{"formula": "Al in place of Si at the interface of NiSi(010) on Si(001)", "case": "1.69×10¹⁴ per cm²", "xc": "r²SCAN", "remark": "an idealized interface; this method failed its lab check", "energy relative to the main interface site (in place of Si, in the interior of Si) [eV]": 1.54, "energy relative to the main interface site (in place of Si, in the seventh atomic layer of Si) [eV]": 1.50, "energy relative to the main interface site (in place of Si, in the third atomic layer of Si) [eV]": 1.17, "energy relative to the main interface site (in place of Si, in the first atomic layer of Si) [eV]": 0.40, "energy relative to the main interface site (in place of Si, in the second atomic layer of NiSi) [eV]": 0.05, "energy relative to the main interface site (in place of Si, in the third atomic layer of NiSi) [eV]": 0.00}
{"formula": "Al_Si at the MoSi₂(110)/Si(001) interface", "case": "1.12×10¹⁴ per cm²", "xc": "r²SCAN", "remark": "an idealized interface; this method failed its lab check", "energy relative to the main interface site (in place of Si, in the interior of Si) [eV]": 1.48, "energy relative to the main interface site (in place of Si, in the seventh atomic layer of Si) [eV]": 1.41, "energy relative to the main interface site (in place of Si, in the third atomic layer of Si) [eV]": 0.62, "energy relative to the main interface site (in place of Si, in the first atomic layer of Si) [eV]": 0.50, "energy relative to the main interface site (in place of Si, in the second atomic layer of MoSi2) [eV]": 0.00, "energy relative to the main interface site (in place of Si, in the interior of MoSi2) [eV]": 0.38}
{"formula": "Al replacing Si at the interface between Si(110) and SiO₂, graded interface structure", "case": "1.59×10¹⁴ per cm²", "xc": "r²SCAN", "remark": "a nearly equal site gives another shift; energies inside the insulator are largely the cost of charging the slab; an idealized interface; this method failed its lab check", "energy relative to the main interface site (in place of Si, in the interior of Si) [eV]": 0.85, "energy relative to the main interface site (in place of Si, in the fifth atomic layer of Si) [eV]": 0.85, "energy relative to the main interface site (in place of Si, in the second atomic layer of Si) [eV]": 0.70, "energy relative to the main interface site (in place of Si, in the first atomic layer of Si) [eV]": 0.00, "energy relative to the main interface site (in place of Si, in the interior of SiO2) [eV]": 1.81}
{"formula": "Ge→Sb substitution at the NiGe(001)/Ge(001) junction interface", "case": "1.03×10¹⁴ per cm²", "xc": "r²SCAN", "remark": "the contact is strongly strained; an idealized interface; this method failed its lab check", "energy relative to the main interface site (in place of Ge, in the interior of Ge) [eV]": 1.13, "energy relative to the main interface site (in place of Ge, in the seventh atomic layer of Ge) [eV]": 0.84, "energy relative to the main interface site (in place of Ge, in the third atomic layer of Ge) [eV]": 0.40, "energy relative to the main interface site (in place of Ge, in the first atomic layer of Ge) [eV]": 0.02, "energy relative to the main interface site (in place of Ge, in the third atomic layer of NiGe) [eV]": 0.00, "energy relative to the main interface site (in place of Ge, in the interior of NiGe) [eV]": 0.69}